DFT results

Crystal  Symmetry  Case  Functional  Density of states within about 0.4 eV of the Fermi level [states/eV per atom]
La3SnO2  I4/mmm  N_O center, 1 in 10  r2SCAN  0.332